Calculated properties

| formula | symmetry | system | theory | remark | defect formation energy at the valence band maximum (q = +1) [eV] | defect formation energy at the valence band maximum (q = 0) [eV] |
|---|---|---|---|---|---|---|
| orthorhombic CuScHfSe4 | Imma | substitutional Mg impurity at the Cu site (MgCu), in the growth environment that most promotes this defect | r2SCAN with HSE06 band edges | further charges may be stable | -0.04 | 0.54 |